Relaxed structures from a DFT study of an ordered monolayer of the thiol C11H22S (R-SH → RS* + H*, R = undec-10-enyl, H* on a surface anion) on bare monoclinic ZrO2(-111)

They can include metastable forms, forms that only their symmetry keeps from distorting, and reference structures, such as a clean host or a free molecule. Many lattices were held, and may come from another functional. Learned potentials proposed many of the starting structures, and made any amorphous part.

A slab (22 C, 44 H, 24 O, 2 S and 12 Zr atoms), relaxed in rev-vdW-DF2 with the first 12 atoms held:
104
Lattice="6.3199 3.705 0 -5.6504 3.705 0 0 0 42" pbc="T T F"
O -3.968 3.232 1
O 5.032 4.147 1.446
O -1.214 4.237 1.537
Zr -2.443 2.347 1.899
O 2.582 4.364 1.927
O 1.8 2.027 2.142
Zr 3.832 2.599 2.155
Zr 0.589 0.353 2.428
Zr 0.657 3.833 2.431
O 0.226 5.848 2.948
O -0.562 2.257 3.149
O -3.377 3.098 3.498
O 3.758 2.941 4.146
O 1.041 3.901 4.525
O 0.249 0.313 4.745
Zr -0.103 5.771 5.062
Zr -0.272 2.298 5.336
O -1.389 4.169 5.287
Zr -3.367 3.561 5.517
O -2.234 1.723 5.572
Zr 2.794 3.857 5.776
O 1.802 1.863 6.114
O 1.648 5.688 6.301
O 4.579 3.004 6.647
O -0.265 2.665 7.406
O -3.044 3.606 7.723
O 2.451 3.735 7.888
Zr 1.485 1.746 8.283
Zr 4.544 3.283 8.63
Zr 2.064 5.705 8.558
O -5.385 3.836 8.743
O 0.045 5.146 8.71
Zr -1.268 3.577 8.99
O -2.226 1.581 9.2
O -2.365 5.465 9.357
O 0.472 2.667 9.954
H 0.975 3.335 10.496
S 1.921 5.325 11.131
H -0.432 5.901 11.216
H 0.624 7.345 11.207
C 0.49 6.339 11.643
H -2.702 2.716 11.779
H 1.733 1.117 11.87
H 3.063 2.275 11.914
S -1.75 3.735 11.893
C -2.96 5.048 12.367
H -0.736 1.14 13.11
H 4.145 3.835 13.105
C 0.37 6.445 13.156
C 5.153 3.927 13.553
H -0.023 5.499 13.57
H 1.379 6.57 13.59
H 0.654 2.607 13.817
H 2.09 3.623 13.833
C 2.528 1.496 13.882
C 1.657 2.704 14.272
H -3.552 4.276 14.307
H -2.124 5.308 14.344
H -1.57 2.536 14.995
H 3.25 5.318 14.964
C 5.033 4.105 15.061
C -2.069 1.653 15.437
H -0.273 0.45 15.504
H 4.558 3.213 15.51
C 1.52 2.872 15.792
H -0.259 4.115 15.763
H 1.251 5.023 15.818
H 1.029 1.977 16.217
H 2.529 2.901 16.247
C 0.748 4.125 16.224
H -3.947 3.139 16.807
C -2.221 1.846 16.941
H -2.405 3.993 16.855
C -2.952 3.137 17.295
H -1.219 1.848 17.413
H 3.566 4.685 17.376
C 0.606 4.271 17.744
H -1.116 5.585 17.707
H 0.428 6.431 17.775
H 0.066 3.396 18.151
H 1.608 4.243 18.215
C -0.113 5.552 18.176
H 0.862 1.055 18.647
H 2.459 1.797 18.575
C -3.12 3.369 18.795
C -3.779 4.72 19.097
H -3.707 2.548 19.245
H -2.127 3.333 19.283
H 5.239 4.14 19.614
H 3.666 3.338 19.696
C -0.257 5.705 19.692
C 4.695 3.305 20.097
H -0.806 4.842 20.111
H 0.744 5.676 20.163
C 1.8 1.362 20.554
H -0.128 2.261 20.607
C 0.78 1.983 21.152
H -2.964 4.818 21.152
C 4.669 3.539 21.579
H 2.667 4.213 21.779
H 5.608 3.333 22.107
H 0.808 2.238 22.213
C 3.621 3.998 22.269
H 3.676 4.173 23.345

A slab (22 C, 44 H, 24 O, 2 S and 12 Zr atoms), relaxed in rev-vdW-DF2 with the first 12 atoms held:
104
Lattice="6.3199 3.705 0 -5.6504 3.705 0 0 0 42" pbc="T T F"
O -3.968 3.232 1
O 5.032 4.147 1.446
O -1.214 4.237 1.537
Zr -2.443 2.347 1.899
O 2.582 4.364 1.927
O 1.8 2.027 2.142
Zr 3.832 2.599 2.155
Zr 0.589 0.353 2.428
Zr 0.657 3.833 2.431
O 0.226 5.848 2.948
O -0.562 2.257 3.149
O -3.377 3.098 3.498
O 3.762 2.95 4.145
O 1.048 3.912 4.528
O 0.245 0.313 4.752
Zr -0.094 5.771 5.052
O -1.395 4.169 5.24
Zr -0.281 2.313 5.351
Zr -3.366 3.571 5.513
O -2.23 1.72 5.596
Zr 2.792 3.856 5.783
O 1.786 1.87 6.108
O 1.654 5.698 6.322
O 4.56 2.938 6.64
O -0.244 2.77 7.409
O -3.024 3.645 7.693
O 2.44 3.73 7.887
Zr 1.485 1.775 8.27
Zr 2.099 5.74 8.538
Zr 4.568 3.246 8.606
O -5.383 3.855 8.683
O 0.131 5.154 8.882
O -2.149 1.514 9.021
Zr -1.309 3.593 9.045
O -2.364 5.471 9.371
O 0.417 2.67 9.977
H 0.245 2.037 10.7
S -3.272 2.735 10.937
H 0.417 0.322 11.401
H 1.91 1.307 11.435
C -4.191 4.065 11.774
H 0.638 5.317 11.887
H 3.246 2.704 12.182
H 4.791 3.555 12.168
S -0.599 4.838 12.177
C 4.247 2.723 12.645
C -4.205 4.032 13.297
H -0.323 1.568 13.365
H 1.184 2.467 13.403
H -4.681 3.102 13.659
H -3.168 4.019 13.682
C 0.694 1.559 13.805
H 2.387 4.195 14.092
H 3.908 5.082 14.129
C 4.147 2.923 14.157
C 3.394 4.199 14.553
H -2.006 5.749 14.603
H -0.487 6.644 14.591
H -1.163 2.972 15.22
C 0.575 1.695 15.319
H 0.361 3.844 15.281
H 0.056 0.812 15.738
C -0.169 2.972 15.709
H 1.584 1.694 15.776
H -3.252 2.799 16.116
C 3.263 4.349 16.072
H 1.529 5.645 16.051
H 2.736 3.466 16.48
H 4.272 4.33 16.528
C 2.536 5.62 16.514
H -2.052 4.483 17.041
H -0.502 5.319 17.114
C -0.344 3.168 17.212
C -1.067 4.471 17.548
H -0.896 2.311 17.64
H 0.648 3.16 17.704
C 2.396 5.753 18.034
H 0.693 7.084 17.991
H -4.075 4.207 18.065
H 1.842 4.881 18.43
H -2.923 2.001 18.505
C -4.628 3.336 18.466
H 4.325 3.144 18.792
H 2.725 2.411 18.862
C -1.265 4.718 19.043
C 3.73 2.372 19.321
H -1.87 3.906 19.485
H -0.286 4.675 19.558
H 0.676 1.926 19.861
H -0.882 1.095 19.958
C -4.78 3.497 19.979
C 0.148 1.091 20.36
H 1.001 6.334 20.401
H -3.781 3.49 20.455
C 3.648 2.743 20.772
H 1.752 3.705 20.784
C 2.641 3.405 21.346
H -1.133 6.178 21.387
C 0.113 1.359 21.835
H -1.89 2.037 22.001
H 1.049 1.169 22.375
H 2.664 3.676 22.403
C -0.94 1.835 22.504
H -0.893 2.038 23.576

A slab (22 C, 44 H, 24 O, 2 S and 12 Zr atoms), relaxed in rev-vdW-DF2 with the first 12 atoms held:
104
Lattice="6.3199 3.705 0 -5.6504 3.705 0 0 0 42" pbc="T T F"
O -3.968 3.232 1
O 5.032 4.147 1.446
O -1.214 4.237 1.537
Zr -2.443 2.347 1.899
O 2.582 4.364 1.927
O 1.8 2.027 2.142
Zr 3.832 2.599 2.155
Zr 0.589 0.353 2.428
Zr 0.657 3.833 2.431
O 0.226 5.848 2.948
O -0.562 2.257 3.149
O -3.377 3.098 3.498
O 3.758 2.942 4.146
O 1.041 3.901 4.525
O 0.249 0.312 4.744
Zr -0.103 5.772 5.062
Zr -0.272 2.298 5.335
O -1.388 4.17 5.286
Zr -3.366 3.561 5.516
O -2.234 1.725 5.572
Zr 2.794 3.857 5.775
O 1.803 1.863 6.112
O 1.649 5.688 6.301
O 4.579 3.005 6.646
O -0.264 2.664 7.404
O -3.043 3.608 7.722
O 2.452 3.734 7.886
Zr 1.486 1.746 8.283
Zr 4.544 3.284 8.629
Zr 2.064 5.705 8.553
O -5.384 3.835 8.741
O 0.045 5.145 8.701
Zr -1.268 3.578 8.987
O -2.225 1.582 9.196
O -2.364 5.467 9.356
O 0.472 2.667 9.951
H 0.976 3.335 10.494
S 1.914 5.313 11.127
H -0.44 5.881 11.208
H 0.611 7.329 11.187
C 0.48 6.325 11.631
H -2.71 2.706 11.774
H 1.724 1.104 11.856
H 3.052 2.264 11.897
S -1.759 3.725 11.886
C -2.971 5.038 12.353
H -0.757 1.138 13.079
H 4.128 3.827 13.075
C 0.359 6.445 13.142
C 5.134 3.927 13.526
H -0.031 5.501 13.565
H 1.366 6.58 13.576
H 0.642 2.605 13.784
H 2.079 3.618 13.807
C 2.514 1.492 13.867
C 1.642 2.702 14.247
H -3.568 4.274 14.296
H -2.14 5.306 14.332
H 3.227 5.33 14.922
H -1.591 2.545 14.961
C 5.008 4.113 15.032
C -2.095 1.663 15.4
H -0.3 0.46 15.478
H 4.53 3.224 15.483
H -0.282 4.122 15.713
C 1.494 2.877 15.764
H 1.23 5.028 15.774
H 0.997 1.986 16.191
H 2.499 2.905 16.228
C 0.721 4.134 16.182
H -3.968 3.163 16.763
H -2.42 4.004 16.824
C -2.253 1.857 16.904
C -2.977 3.151 17.258
H 3.528 4.697 17.336
H -1.253 1.852 17.38
H -1.143 5.619 17.632
C 0.567 4.292 17.699
H 0.406 6.452 17.701
H 0.017 3.425 18.108
C -0.145 5.583 18.109
H 1.565 4.26 18.178
H 2.456 1.808 18.519
H 0.848 1.092 18.596
C -3.157 3.383 18.757
C -3.794 4.746 19.049
H -3.767 2.573 19.197
H -2.173 3.323 19.261
H 5.217 4.196 19.494
H 3.636 3.411 19.585
C -0.3 5.762 19.621
C 4.662 3.377 19.993
H -0.862 4.912 20.048
H 0.697 5.731 20.102
C 1.787 1.41 20.5
H -0.131 2.327 20.536
C 0.773 2.051 21.086
H -2.979 4.868 21.102
C 4.627 3.651 21.468
H 2.636 4.366 21.626
H 5.559 3.445 22.01
H 0.804 2.325 22.143
C 3.582 4.149 22.132
H 3.63 4.354 23.203

A slab (11 C, 22 H, 24 O, 1 S and 12 Zr atoms), relaxed in rev-vdW-DF2 with the first 12 atoms held:
70
Lattice="6.3199 3.705 0 -5.6504 3.705 0 0 0 42" pbc="T T F"
O -3.968 3.232 1
O 5.032 4.147 1.446
O -1.214 4.237 1.537
Zr -2.443 2.347 1.899
O 2.582 4.364 1.927
O 1.8 2.027 2.142
Zr 3.832 2.599 2.155
Zr 0.589 0.353 2.428
Zr 0.657 3.833 2.431
O 0.226 5.848 2.948
O -0.562 2.257 3.149
O -3.377 3.098 3.498
O 3.767 2.965 4.145
O 1.051 3.916 4.526
O 0.243 0.315 4.753
Zr -0.098 5.774 5.055
O -1.399 4.167 5.212
Zr -0.278 2.316 5.342
Zr -3.366 3.577 5.512
O -2.222 1.721 5.616
Zr 2.794 3.858 5.785
O 1.788 1.881 6.102
O 1.655 5.697 6.318
O 4.535 2.897 6.656
O -0.224 2.825 7.394
O -2.994 3.667 7.668
O 2.444 3.756 7.903
Zr 1.508 1.786 8.265
O 0.252 0.178 8.484
Zr 2.091 5.77 8.533
Zr 4.572 3.285 8.618
O -2.15 1.561 9.018
Zr -1.304 3.595 8.998
O 0.154 5.194 9.021
O -2.343 5.487 9.363
O 0.405 2.618 9.981
H 0.921 3.194 10.579
H 5.757 3.783 10.847
S -3.32 2.848 10.894
H 1.394 1.261 11.658
H 3.384 3.744 11.782
C -4.387 3.913 11.944
H 0.391 6.101 11.928
C 0.466 7.202 11.855
H -1.153 1.536 12.711
H 0.986 3.995 12.675
C 3.772 3.593 12.809
C 5.196 4.15 12.883
H 3.788 2.498 12.979
H -4.021 3.794 12.979
H 2.85 5.354 13.646
C 1.373 3.774 13.692
H 1.342 2.673 13.799
H -1.451 3.995 13.766
C 2.819 4.26 13.798
H 5.605 3.996 13.9
H 0.417 5.51 14.565
C 0.453 4.416 14.732
C -0.966 3.848 14.751
H 3.183 4.083 14.83
H -0.917 2.753 14.904
H 0.902 4.281 15.736
H -1.983 5.547 15.671
C -1.833 4.467 15.858
H 1.221 1.782 16.013
C -3.158 3.788 16.033
H -3.12 2.694 16.128
C -4.344 4.399 16.096
H -5.27 3.839 16.247
H -1.27 4.391 16.81

A slab (11 C, 22 H, 24 O, 1 S and 12 Zr atoms), relaxed in rev-vdW-DF2 with the first 12 atoms held:
70
Lattice="6.3199 3.705 0 -5.6504 3.705 0 0 0 42" pbc="T T F"
O -3.968 3.232 1
O 5.032 4.147 1.446
O -1.214 4.237 1.537
Zr -2.443 2.347 1.899
O 2.582 4.364 1.927
O 1.8 2.027 2.142
Zr 3.832 2.599 2.155
Zr 0.589 0.353 2.428
Zr 0.657 3.833 2.431
O 0.226 5.848 2.948
O -0.562 2.257 3.149
O -3.377 3.098 3.498
O 3.766 2.972 4.145
O 1.05 3.908 4.522
O 0.245 0.319 4.749
Zr -0.101 5.773 5.059
O -1.401 4.168 5.212
Zr -0.273 2.314 5.328
Zr -3.369 3.574 5.514
O -2.214 1.724 5.624
Zr 2.794 3.863 5.786
O 1.791 1.882 6.112
O 1.653 5.692 6.298
O 4.534 2.908 6.659
O -0.209 2.855 7.384
O -2.993 3.654 7.677
O 2.465 3.768 7.916
Zr 1.529 1.782 8.275
O 0.245 0.196 8.459
Zr 4.569 3.305 8.626
Zr 2.091 5.772 8.561
Zr -1.267 3.591 8.955
O 0.134 5.217 8.984
O -2.14 1.596 9.097
O -2.335 5.47 9.362
O 0.426 2.639 9.969
H 0.951 3.159 10.609
H -0.067 0.399 10.84
S -3.718 2.736 10.983
H 3.944 3.398 11.57
C -5.209 3.564 11.658
H 0.048 5.379 11.742
C 0.152 6.299 12.348
H 0.773 0.635 12.365
H 1.61 2.849 12.467
C 4.422 3.222 12.557
H 4.527 4.227 13.005
H -2.196 5.043 13.027
H 0.579 5.984 13.317
C 3.486 2.375 13.416
H -0.694 2.549 13.412
C 2.067 2.94 13.473
H 2.112 4.025 13.684
H 1.191 1.163 14.366
H 3.898 2.312 14.442
C -0.287 2.745 14.424
C 1.16 2.261 14.499
H -3.09 2.557 14.484
H -0.308 3.844 14.545
H -1.259 1.02 15.323
H 1.104 5.435 15.435
C -1.199 2.114 15.476
H 1.56 2.454 15.514
C -2.61 2.721 15.468
H -2.504 3.818 15.581
C 1.581 5.467 16.419
H -0.752 2.257 16.478
C 2.83 5.915 16.568
H 0.985 5.123 17.267
H -3.05 2.23 17.575

A slab (11 C, 22 H, 24 O, 1 S and 12 Zr atoms), relaxed in rev-vdW-DF2 with the first 12 atoms held:
70
Lattice="6.3199 3.705 0 -5.6504 3.705 0 0 0 42" pbc="T T F"
O -3.968 3.232 1
O 5.032 4.147 1.446
O -1.214 4.237 1.537
Zr -2.443 2.347 1.899
O 2.582 4.364 1.927
O 1.8 2.027 2.142
Zr 3.832 2.599 2.155
Zr 0.589 0.353 2.428
Zr 0.657 3.833 2.431
O 0.226 5.848 2.948
O -0.562 2.257 3.149
O -3.377 3.098 3.498
O 3.765 2.959 4.148
O 1.052 3.917 4.528
O 0.242 0.311 4.754
Zr -0.099 5.772 5.056
O -1.398 4.166 5.22
Zr -0.28 2.313 5.342
Zr -3.366 3.574 5.51
O -2.228 1.718 5.605
Zr 2.794 3.855 5.79
O 1.787 1.877 6.099
O 1.651 5.697 6.326
O 4.545 2.904 6.664
O -0.234 2.796 7.393
O -3.01 3.666 7.667
O 2.43 3.743 7.902
Zr 1.498 1.783 8.263
Zr 2.087 5.764 8.529
O 0.256 0.171 8.575
Zr 4.572 3.272 8.629
O -2.154 1.545 8.974
Zr -1.317 3.586 9.005
O 0.149 5.184 9.029
O -2.353 5.478 9.37
O 0.409 2.645 9.982
H 0.922 3.267 10.536
S -3.222 2.815 10.871
H 1.203 1.156 11.336
H -0.336 6.644 11.372
C -4.041 4.043 11.945
H -1.137 0.895 12.01
H 2.616 2.964 12.119
C 5.406 3.554 12.294
H -3.227 4.449 12.562
C -5.136 3.455 12.838
H 2.827 4.491 12.977
H 0.178 2.707 13.111
C 2.934 3.398 13.087
H 1.416 6.107 13.075
C 4.402 3.061 13.341
H -1.142 5.671 13.45
H -5.113 3.988 13.806
H 0.417 4.279 13.88
C 0.551 3.193 14.035
H -2.212 2.645 14.182
C 2.037 2.895 14.221
H 4.686 3.489 14.324
H 2.172 1.806 14.353
H -1.824 4.223 14.89
C -1.779 3.133 15.076
C -0.3 2.756 15.229
H 2.381 3.349 15.17
H 2.027 5.657 15.343
H -0.204 1.665 15.386
H 0.099 3.23 16.146
C -2.61 2.832 16.287
C 2.502 5.966 16.278
H -2.175 3.138 17.248
H 1.94 5.796 17.199
